Computed values

r2SCAN+D3(BJ) gives C10H8As3O6Ta (space group C2) an average nearest-neighbor distance at the 2-coordinate Ta site of 1.770 Å.